Calculated properties

m-hafnia, Ba_Hf–Ti_Hf pair, charge -3, spin 1/2, about C1 symmetry, nucleus: O with 3 Hf at 2.00 to 2.18 Å, 2.96 Å from the atom with the most spin
functional: r2SCAN on HSE06 geometries
quadrupole coupling eQVzz/h of ¹⁷O: 3.00 MHz
net spin on the atom (in its Voronoi cell): 0.008 electrons

amorphous oxide of In and Zn in the atomic ratio 1:3, Zn atom (bonded to 4 O; 3.46 Å from the defect) at an O vacancy holding two H (charge 0; as two H on metals; the missing O was bonded to 1 In and 3 Zn; nearest metals In at 2.0 Å, Zn at 2.1 Å, Zn at 2.1 Å, Zn at 2.3 Å and In at 3.3 Å)
functional: r2SCAN
remark: such values missed their lab check; a learned potential made the glass
quadrupole coupling C_Q of ⁶⁷Zn: 14.1 MHz
field-gradient asymmetry η: 0.63

gaseous IrCp(chd), name: (1,3-cyclohexadiene)(cyclopentadienyl)iridium
functional: G0W0@ωB97X-D3(BJ)//ωB97X-D3(BJ)
remark: not checked against measurements
binding energy of occupied level 13 (counted from the highest, with levels of like energy grouped): 15.1 eV
binding energy of occupied level 14 (counted from the highest, with levels of like energy grouped): 16.2 eV
binding energy of occupied level 15 (counted from the highest, with levels of like energy grouped): 16.8 eV
binding energy of occupied level 16 (counted from the highest, with levels of like energy grouped): 17.7 eV
binding energy of occupied level 17 (counted from the highest, with levels of like energy grouped): 18.1 eV
binding energy of occupied level 18 (counted from the highest, with levels of like energy grouped): 19.2 eV

hydroxylated wurtzite ZnO(0001), with 5.6 bridging OH per nm², surface O atom (bonded to H and 2 Zn; accepting an H bond from O; 0.2 Å above the adsorbate-free surface's top heavy atom) beside the adsorbed product of the step O-H* + InMe2(dmp) → O-InMe(dmp)* + CH4 (dmp = 3-dimethylaminopropyl), coverage 0.92 per nm²
functional: r2SCAN ΔSCF on r2SCAN+rVV10 geometries
remark: its lab check passed, but had no case like this; the slab has an unscreened polarization field; the product may have lower forms
final-state (screening) part of the O 1s shift (relative to the substrate's own line): 0.95 eV

amorphous In-Ga-Zn oxide (In:Ga:Zn = 3:1:1), O atom (bonded to 3 In and 1 Ga; 2.73 Å from the defect) (the higher in coupling of 2 such) at an O vacancy (charge +2; the missing O was bonded to 4 In; nearest metals In at 2.2 Å, In at 2.6 Å, In at 2.7 Å, In at 3.1 Å and In at 3.6 Å)
functional: LAK on r2SCAN geometries
remark: such values missed their lab check; a learned potential made the glass
quadrupole coupling C_Q of ¹⁷O: -2.52 MHz

a-InGaZnO (In:Ga:Zn = 1:3:6), O atom (neighbours Ga at 1.80 Å (which has 4 O), Zn at 1.91 Å (4 O), Zn at 1.92 Å (5 O); 3.78 Å from the defect) at an O vacancy (charge 0; the missing O was bonded to 2 Ga and 1 Zn; nearest metals Ga at 1.0 Å, Ga at 2.0 Å, Zn at 2.4 Å, Zn at 3.1 Å and Zn at 3.6 Å), 1 eV line broadening, absolute energy scale set by the measured peak of ZnO
functional: r2SCAN with a full core hole
remark: such values missed their lab check; a learned potential made the glass
onset of the O K-edge absorption (where the cross-section reaches 0.25 Mb): 532.51 eV
centroid of the O K-edge absorption (over 528 to 548 eV): 538.47 eV
peak energy of the O K-edge absorption (1st of 2 peaks): 536.0 eV
peak energy of the O K-edge absorption (2nd of 2 peaks): 545.8 eV

titanium disilicide in Fddd, randomly distributed Ru_Ti substitutional defects, concentration 19% on the titanium sublattice, 6.2 per 100 sites overall
functional: PBEsol
typical distance from Ru to the nearest Ru: 4.14 Å
typical distance from Ru to the nearest Ti: 3.14 Å
typical distance from Ru to the nearest Si: 2.50 Å
typical distance from Ti to the nearest Ti: 3.14 Å
typical distance from Ti to the nearest Si: 2.52 Å
typical distance from Si to the nearest Si: 2.49 Å

a-SiO2 (4.1 OH/nm²), band of the C-C stretch of CH3 bonded to C (mixed with the N-C stretch of CH3 bonded to N; the higher in wavenumber of 2 such; 2 modes per cell) at the reacting site before the step O-H* + (O)2Hf(NEtMe)2* → (O)3Hf(NEtMe)* + HNEtMe (earlier: Hf(NEtMe)4 binds at O-H and loses NEtMe as HNEtMe, then the grafted group loses NEtMe as HNEtMe to another O-H), in-plane cell area of 1.5 nm²
functional: rev-vdW-DF2
remark: one small patch, and a learned potential made the glass
mean length of the stretching bonds: 1.525 Å

bare (0001)-oriented titanium surface, ordered monolayer of the thiol C12H26S (R-SH → RS* + ½ H2, R = dodecyl), molecular coverage 3.85 nm⁻², 2 per periodic cell
functional: BEEF-vdW on rev-vdW-DF2 geometries
remark: not checked against measurements; r2SCAN+rVV10's magnetism here may be an artefact
work function of the uncoated surface: 4.53 eV

nitrogen vacancy with an added hydrogen atom near the interface of Si3N4 deposited on the polar faces of Al0.25Ga0.75N, 1.2 Å on the a-Si3N4 side of interface 1, Al0.25Ga0.75N(0001) metal face
functional: HSE06
remark: one site in one model; a metastable level; the passivant doesn't stay bonded at the defect; its depth differs with its charge; this method missed its lab check
transition level above valence band of Al0.25Ga0.75N (+2/+1): 2.49 eV

bare (111)-oriented platinum surface, N atom (in C2H6N; bonded to 2 C, and to 2 Pt of the surface) of the adsorbed product of the step SiMe3* → SiMe2* + Me* (earlier: SiMe3(NMe2) dissociates at its bond to NMe2), adsorbate coverage of 0.94 per nm²
functional: r2SCAN on r2SCAN+rVV10 geometries
remark: the program warned about the relaxation's electronic state; the product may have lower forms
Bader charge of N (ground state): -0.95 e
Bader charge of N (with the core hole, counting its charge): -1.07 e
adsorbate's gain of Bader electrons with the core hole (which overstates the charge transfer): 0.83

a-InGaZnO (In:Ga:Zn = 3:2:1), O atom (bonded to 2 In and 1 Ga at 1.83 to 2.13 Å) (the higher in coupling of 2 such), no defects, quench #5
functional: HSE06 on r2SCAN geometries
remark: such values missed their lab check; a learned potential made the glass
quadrupole coupling C_Q of ¹⁷O: 6.08 MHz